Computed values

At the r2SCAN with semicore states level, an O atom (bonded to 2 In and 2 Ga at 1.86 to 2.49 Å) in amorphous ternary oxide containing indium and gallium in a mole ratio of 2 to 1 (quenched structure 1, no defects) (remark: such values missed their lab check; a learned potential made the glass; the sign means little, as η is near 1) shows a ¹⁷O NMR quadrupolar coupling parameter C_Q of 4.06 MHz.

At the PBEsol on HSE06 geometries level, Cr incorporated on the Si sublattice in 4H-silicon carbide [P6_3mc] (4H polytype, charge -1, spin 3/2, on the quasi-cubic site of Si, about Cs symmetry, nucleus: Si with 4 C at 1.85 to 1.89 Å, 3.08 Å from the atom with the most spin, mean of 4 alike) shows a Voronoi spin population of the atom of 0.027 electrons.

At the B2GP-PLYP-D3(BJ)//ωB97X-D3(BJ) level, the gas-phase dissociative ionization e⁻ + InMe2(OH) → InMe2 + OH⁺ + 2 e⁻ (remark: not checked against measurements) shows a thermodynamic threshold (T = 0 K) of 16.90 eV.

According to B2GP-PLYP-D3(BJ)//ωB97X-D3(BJ), the gas-phase dissociative electron attachment e⁻ + PF2Br → PFBr⁻ + F (remark: not checked against measurements) has a thermodynamic threshold (T = 0 K) of 3.90 eV.

According to r2SCAN-D4//ωB97X-D3(BJ), the gas-phase dissociative ionization e⁻ + Sn(OH)(acac) → Sn(acac) + OH⁺ + 2 e⁻ (acac: acetylacetonato) (remark: not checked against measurements) has a thermodynamic threshold (T = 0 K) of 16.99 eV.

According to PBEsol ΔSCF on r2SCAN geometries, N on O's site next to Si on Ga's site in InGaZnO4 [P2/m] (Ga and Zn ordered in rows, charge 0, on the O site with 2 Ga at 1.90 Å and 2 Zn at 1.99 to 2.34 Å, atom: O with 1 Si at 1.66 Å and 2 Zn at 2.03 to 2.05 Å, 1.7 Å from the defect) (remark: such values missed their lab check) has an O 1s core-level shift relative to the same site in the perfect crystal of 0.40 eV and an O 1s BE shift referenced to the mean over O sites in the pristine host of 0.49 eV.

According to HSE06 on r2SCAN+rVV10 geometries, polar orthorhombic Hf0.5Zr0.5O2 (space group Pca2_1) with 3.12% of the cations replaced by Sc and 3.12% by Ta (unstressed, a single quasi-random Hf15Zr15ScTaO64 supercell, uniform P reversal in which polar and spacer layers trade places) (remark: another path to the same state is lower) has a theoretical electronic band gap (at the transition state) of 5.81 eV.

At the RPBE level, MgCu2 [Fd-3m] (remark: not checked against measurements) shows a G/A (ballistic) across (001) of 0.867 ×10¹⁵ S/m², a G/A (ballistic) across (110) of 0.898 ×10¹⁵ S/m², a G/A (ballistic) across (111) of 0.847 ×10¹⁵ S/m² and a ballistic conductance per area, mean over all planes of 0.879 ×10¹⁵ S/m².

At the ωB97M-V//ωB97X-D3(BJ) level, gas-phase negative ion formation via e⁻ + CF3CH2CF3 → CF3CH2CF2 + F⁻ (parent molecule: 1,1,1,3,3,3-hexafluoropropane) (remark: not checked against measurements) shows a thermodynamic threshold (T = 0 K) of 2.06 eV.

At the r2SCAN+rVV10 level, wurtzite-type AlN with indium substituted on 16.7% and yttrium on 16.7% of the cation sites (unstressed, disorder represented by a single Al32In8Y8N48 quasirandom cell) (remark: this method missed its lab check) shows a kt² of 8.7 %.

At the dielectric-dependent range-separated hybrid r2SCAN level, Pb_S point defect in suspended monolayer 2H-MoS2 (remark: such values missed their lab check) shows a trap level Et − Ev (-1/0) of 2.02 eV, a trap depth Ec − Et (-1/0) of 0.73 eV, a (0/-1) transition level referenced to vacuum of -4.63 eV, a trap level Et − Ev (-2/-1) of 2.96 eV, a trap depth Ec − Et (-2/-1) of -0.21 eV and a (-1/-2) transition level referenced to vacuum of -3.70 eV.

According to CCSD(T)//ωB97X-D3(BJ), electron-impact ion-pair formation from gas-phase MoOS giving MoS⁺ and O⁻ (remark: not checked against measurements; some of this molecule's thresholds have a large triples correction; spin-contaminated) has a thermodynamic threshold (T = 0 K) of 12.29 eV.

According to r2SCAN on r2SCAN+rVV10 geometries, an N atom (in a molecule with no bond to the surface; bonded to 2 C and Zr; one of 4 alike) of intact adsorbed Zr(NEtMe)4 on CH3-functionalized a-SiO2 with 4.1 Si-CH3 sites per nm² (adsorption density 0.69 nm⁻²) (remark: one small patch, and a learned potential made the glass) has a ground-state QTAIM charge of N of -1.31 e, a N Bader charge (core-hole state, incl. hole charge) of -1.21 e, a Bader electron gain ΔN of the adsorbate in response to core ionization (overestimates the transferred charge) of 0.06 and a CLS_max − CLS_min for N 1s over like atoms (initial state) of 0.37 eV.

According to HSE06 on r2SCAN geometries, an In atom (bonded to 5 O; 3.77 Å from the defect) at an O vacancy holding two H (charge +2; as one H on metal and a hydroxyl; the missing O was bonded to 2 In, 1 Ga and 1 Zn; nearest metals In at 1.6 Å, Ga at 2.4 Å, In at 2.5 Å, Zn at 2.8 Å and In at 3.7 Å) in amorphous mixed oxide of indium, gallium and zinc in the atomic proportions 4:1:1 (remark: such values missed their lab check, which had only other elements; a learned potential made the glass) has a ¹¹⁵In quadrupolar coupling constant C_Q of -243 MHz.

At the r2SCAN+rVV10 level, an inhibitor layer of aniline (bound by aniline → C6H6N* + H*) on pristine amorphous Al2O3 (1.11 nm² periodic slab model) (remark: this method missed its lab check on layers' densities and losses; one patch of a glass that a learned potential made) shows a ΔE_rxn per added molecule, 0 → 0.9 nm⁻² of -1.95 eV, a ΔE_rxn per added molecule, 0.9 → 1.8 nm⁻² of -1.30 eV, a ΔE_rxn per added molecule, 1.8 → 2.7 nm⁻² of -1.33 eV and a ΔE_rxn per added molecule, 2.7 → 3.6 nm⁻² of -0.84 eV.

According to HSE, wurtzite AlN with Sr on 4.17% of the cation sites and Si on 4.17% of the cation sites (stress-free, one quasi-random Al44Sr2Si2N48 cell, single domain) (remark: the same calculation in r2SCAN+rVV10 missed its lab check) has a piezoelectric tensor component d33 of 5.6 pm/V, a piezoelectric tensor component d31 of -2.2 pm/V, a piezoelectric tensor component d15 of -3.3 pm/V and a d33,f with in-plane substrate clamping, along c of 4.20 pm/V.

According to GGA-PBEsol, polar orthorhombic (Pca21) ZrO2 with S on 6.25% of the anion sites (stress-free, Zr32O60S4 cell, single domain, axis 1 the long one and 3 along the polarization as counted from fluorite) (remark: not checked against measurements) has a C44 of 46 GPa, a C55 of 83 GPa and a C66 of 110 GPa.

According to B3LYP-D4/C-PCM, acid-assisted Si–F hydrolysis of Si(OH)2F-F in water (acid: H3O⁺) (plus 3 explicit H2O, etchant conc. 1 M, proceeding associatively) (remark: this method missed its lab check; probably too high, as the hydronium must stay beside the bond) has a Gibbs energy change at 25 °C on going from the structure at the foot of the ωB97M-V barrier to the one at its top of 87.7 kJ mol⁻¹.

According to harmonic transition-state theory on r2SCAN+rVV10//rev-vdW-DF2, the surface step Al(Me-amd)I2* → AlI2* + Me-amd* on the Al/Ir-terminated IrAl(110) surface (Me-amd: N,N'-dimethylacetamidinate) (remark: the same calculation in rev-vdW-DF2 missed its lab check on barriers) has a lg(k_rev/s⁻¹) at 300 °C, site-normalised, unit coverages of 11.0 and a log10 of the reaction probability per incident gas molecule at 300 °C of 0.0.

At the r2SCAN+rVV10 level, rutile TiO2 with 1 Al for Ti and 1 Ta for Ti in 8 formula units (lowest arrangement found, (110) film clamped to the lattice of SnO2, space group Cm, the ideal rutile cell's axes a ≤ b) (remark: not checked against measurements; functionals give different space groups; for one orientation of the dopants; the cell is polar, so this may be a frozen ferroelectric's response; undoped rutile TiO2 comes out much too soft; includes local shifts around the defects) shows an ionic polarisation (point-charge model, formal valences) of 43.6 μC cm⁻².

At the RPBE//rev-vdW-DF2 level, SiBrI2* → SiI2* + Br* on the Si-terminated tetragonal WSi2(112) surface (remark: the saddle has no imaginary mode on a rigid slab) shows a forward activation barrier from the adsorbed reactant of 0.10 eV.

According to ωB97M-V//ωB97X-D3(BJ), gaseous CHF2 (name: difluoromethyl radical) (remark: not checked against measurements) has a vertical ionisation energy (VIE) of 9.94 eV and an anion vertical detachment energy of 1.80 eV.

According to LAK on r2SCAN geometries, a Zn atom (neighbours O at 1.94, 1.97, 2.01 and 2.08 Å; nearest metal Zn at 2.86 Å; 4.21 Å from the defect) at interstitial H (charge 0; as H on metal; nearest metals Zn at 1.7 Å, Zn at 1.8 Å, Zn at 3.0 Å, Zn at 3.2 Å and Zn at 3.3 Å) in amorphous ternary oxide containing gallium and zinc in a mole ratio of 1 to 5 (remark: a learned potential made the glass; this form is never the stable one in HSE06) has a s-projected atomic spin population (PAW sphere) of -0.002 electrons, a p-orbital spin population in the atom's PAW sphere of 0.000 electrons and a d-orbital spin population in the atom's PAW sphere of 0.006 electrons.

According to r2SCAN-D4//PBE0-D3(BJ), the gas-phase reaction TiCl3(OAc) → TiCl3 + OAc (remark: not checked against measurements) has a BDE_298 of 390.9 kJ mol⁻¹.